Calculated properties

the TaCl + Br⁻ channel of DEA to gaseous TaClBr was studied in ωB97M-V//ωB97X-D3(BJ) (remark: not checked against measurements; includes a large, rough spin-orbit shift; a ground state's spin is unsure), where its minimum energy thermochemically required for the reaction at 0 K equals 0.93 eV.
the ionizing collision of an electron with a free WF(OH) molecule producing W(OH) + F⁺ + 2e was studied in ωB97M-V//ωB97X-D3(BJ) (remark: not checked against measurements; a ground state's spin is unsure), where its minimum energy thermochemically required for the reaction at 0 K equals 23.83 eV.
the gas-phase ion-pair formation e⁻ + SnF3Br → SnF2Br⁺ + F⁻ + e⁻ was studied in r2SCAN-D4//ωB97X-D3(BJ) (remark: not checked against measurements), where its minimum energy thermochemically required for the reaction at 0 K equals 10.57 eV.
the gas-phase electron–GeO2 collision process yielding the GeO⁺ fragment ion, a neutral O atom and 2 free electrons was studied in r2SCAN-D4//ωB97X-D3(BJ) (remark: not checked against measurements), where its minimum energy thermochemically required for the reaction at 0 K equals 14.03 eV.
Within PBE0-D3(BJ)//ωB97X-D3(BJ), the gas-phase electron-impact dissociative ionization e + CH3CF2 → CF2⁺ + CH3 + 2e (parent molecule: 1,1-difluoroethyl radical) (remark: not checked against measurements) is found to have a minimum energy thermochemically required for the reaction at 0 K of 13.93 eV.
Within PBE0-D3(BJ)//ωB97X-D3(BJ), the gas-phase dissociative electron attachment e⁻ + SnH3(vinyl) → SnH2(vinyl)⁻ + H (remark: not checked against measurements) is found to have a minimum energy thermochemically required for the reaction at 0 K of 1.26 eV.
Within B2GP-PLYP-D3(BJ)//ωB97X-D3(BJ), the gas-phase dissociative ionization e⁻ + Si(CH2Ph)F3 → Si(CH2Ph)F2⁺ (rearranged) + F + 2 e⁻ (remark: not checked against measurements) is found to have a minimum energy thermochemically required for the reaction at 0 K of 13.76 eV.
Within PBE0-D3(BJ)//ωB97X-D3(BJ), the gas-phase dissociative electron attachment e⁻ + WOCl4(SMe2) → WOCl4⁻ + Me2S (remark: not checked against measurements) is found to have a minimum energy thermochemically required for the reaction at 0 K of -2.82 eV.
dissociative ionization of gaseous CH2FCH=CH2 to CH2FCCH2⁺ + H + 2e⁻ by electron impact (parent molecule: 3-fluoropropene) was studied in B2GP-PLYP-D3(BJ)//ωB97X-D3(BJ) (remark: this method's mean absolute error is over its lab check's limit), where its minimum energy thermochemically required for the reaction at 0 K equals 12.64 eV.
the gas-phase dissociative electron attachment e⁻ + LaOBr → LaBr + O⁻ was studied in CCSD(T)//ωB97X-D3(BJ) (remark: not checked against measurements; a ground state's spin is unsure), where its minimum energy thermochemically required for the reaction at 0 K equals 6.38 eV.
Within CCSD(T)//ωB97X-D3(BJ), the gas-phase dissociative electron attachment e⁻ + AlH2(NEtMe2) → AlH(NEtMe2) + H⁻ (remark: not checked against measurements) is found to have a minimum energy thermochemically required for the reaction at 0 K of 1.77 eV.
Within PBE0-D3(BJ)//ωB97X-D3(BJ), the gas-phase ion-pair formation e⁻ + Si(OH)(OtBu) → Si(OtBu)⁺ + OH⁻ + e⁻ (remark: not checked against measurements) is found to have a minimum energy thermochemically required for the reaction at 0 K of 9.52 eV.
Within B2GP-PLYP-D3(BJ)//ωB97X-D3(BJ), dissociative ionization of gaseous AlCl(NiPr2) by electron impact to give AlCl, rearranged NiPr2⁺ and 2 outgoing electrons (remark: not checked against measurements) is found to have a minimum energy thermochemically required for the reaction at 0 K of 6.96 eV.
the gas-phase dissociative electron attachment e⁻ + ZnH(OEt) → Zn(OEt) + H⁻ was studied in r2SCAN-D4//ωB97X-D3(BJ) (remark: not checked against measurements), where its minimum energy thermochemically required for the reaction at 0 K equals 2.69 eV.
Within B2GP-PLYP-D3(BJ)//ωB97X-D3(BJ), the gas-phase ion-pair formation e⁻ + Ga(OEt) → Ga⁺ + OEt⁻ + e⁻ (remark: not checked against measurements) is found to have a minimum energy thermochemically required for the reaction at 0 K of 8.48 eV.
Within B2GP-PLYP-D3(BJ)//ωB97X-D3(BJ), the gas-phase dissociative electron attachment e⁻ + Zn(OH)(acac) → Zn(OH)⁻ + acac (acac: acetylacetonato) (remark: not checked against measurements) is found to have a minimum energy thermochemically required for the reaction at 0 K of 2.70 eV.
Within ωB97M-V//ωB97X-D3(BJ), the gas-phase dissociative electron attachment e⁻ + CoCl2(NHMe2) → CoCl2⁻ + HNMe2 (remark: not checked against measurements) is found to have a minimum energy thermochemically required for the reaction at 0 K of -1.24 eV.
Within PBE0-D3(BJ)//ωB97X-D3(BJ), the ionizing collision of an electron with a free ReOF molecule producing ReF + O⁺ + 2e (remark: not checked against measurements; a ground state's spin is unsure) is found to have a minimum energy thermochemically required for the reaction at 0 K of 20.45 eV.
Within B2GP-PLYP-D3(BJ)//ωB97X-D3(BJ), the gas-phase dissociative ionization e⁻ + (SiH2O)3 → H5O3Si3⁺ (SMILES O1[SiH]O[SiH2]O[SiH2]1) + H + 2 e⁻ (parent molecule: cyclotrisiloxane) (remark: not checked against measurements) is found to have a minimum energy thermochemically required for the reaction at 0 K of 10.62 eV.
the gas-phase dissociative ionization e⁻ + Si(OMe)2(OEt) → Si(OMe)2 + OEt⁺ (rearranged) + 2 e⁻ was studied in r2SCAN-D4//ωB97X-D3(BJ) (remark: not checked against measurements), where its minimum energy thermochemically required for the reaction at 0 K equals 9.30 eV.
the gas-phase ion-pair formation e⁻ + FeMe → Fe⁺ + CH3⁻ + e⁻ was studied in CCSD(T)//ωB97X-D3(BJ) (remark: not checked against measurements; spin-contaminated; a ground state's spin is unsure), where its minimum energy thermochemically required for the reaction at 0 K equals 9.52 eV.
the gas-phase dissociative ionization e⁻ + Zr(MeCp)Me → Zr(MeCp)⁺ + CH3 + 2 e⁻ was studied in PBE0-D3(BJ)//ωB97X-D3(BJ) (remark: not checked against measurements), where its minimum energy thermochemically required for the reaction at 0 K equals 8.31 eV.
the gas-phase dissociative ionization e⁻ + MoCp(NO) → Mo(NO) + Cp⁺ + 2 e⁻ was studied in r2SCAN-D4//ωB97X-D3(BJ) (remark: not checked against measurements; a ground state's spin is unsure), where its minimum energy thermochemically required for the reaction at 0 K equals 11.61 eV.
Within r2SCAN-D4//ωB97X-D3(BJ), the electron-attachment-induced fragmentation of vapor-phase InFI into InI⁻ and neutral F (remark: not checked against measurements) is found to have a minimum energy thermochemically required for the reaction at 0 K of 2.30 eV.
the SiHBr + Cl⁻ channel of DEA to gaseous SiHClBr was studied in r2SCAN-D4//ωB97X-D3(BJ) (remark: not checked against measurements), where its minimum energy thermochemically required for the reaction at 0 K equals 0.08 eV.
the AsFCl + F⁻ channel of DEA to gaseous AsF2Cl was studied in ωB97M-V//ωB97X-D3(BJ) (remark: not checked against measurements), where its minimum energy thermochemically required for the reaction at 0 K equals 1.40 eV.
Within B2GP-PLYP-D3(BJ)//ωB97X-D3(BJ), the gas-phase electron-impact dissociative ionization e + Mo(CO)2(PF3) → Mo(CO)(PF3)⁺ + CO + 2e (remark: not checked against measurements; a ground state's spin is unsure) is found to have a minimum energy thermochemically required for the reaction at 0 K of 9.97 eV.
the gas-phase dissociative ionization e⁻ + ZrCl(NMe2)2 → ZrCl(NMe2) + NMe2⁺ + 2 e⁻ was studied in B2GP-PLYP-D3(BJ)//ωB97X-D3(BJ) (remark: not checked against measurements; a ground state's spin is unsure; the ion is taken intact, though it has a lower isomer), where its minimum energy thermochemically required for the reaction at 0 K equals 12.95 eV.
Within ωB97M-V//ωB97X-D3(BJ), the gas-phase electron–WOCl4 collision process yielding the WCl4⁺ fragment ion, a neutral O atom and 2 free electrons (remark: not checked against measurements) is found to have a minimum energy thermochemically required for the reaction at 0 K of 14.07 eV.
Within PBE0-D3(BJ)//ωB97X-D3(BJ), the gas-phase ion-pair formation e⁻ + i-C3F7OCH3 → (CF3)2CFOCH2⁺ + H⁻ + e⁻ (parent molecule: heptafluoroisopropyl methyl ether) (remark: not checked against measurements) is found to have a minimum energy thermochemically required for the reaction at 0 K of 11.52 eV.
the gas-phase dissociative electron attachment e⁻ + TeH(NMe2) → TeH + NMe2⁻ was studied in B2GP-PLYP-D3(BJ)//ωB97X-D3(BJ) (remark: not checked against measurements), where its minimum energy thermochemically required for the reaction at 0 K equals 1.21 eV.
the gas-phase dissociative ionization e⁻ + GeMe(OH)3 → Ge(OH)3 + CH3⁺ + 2 e⁻ was studied in r2SCAN-D4//ωB97X-D3(BJ) (remark: not checked against measurements), where its minimum energy thermochemically required for the reaction at 0 K equals 13.32 eV.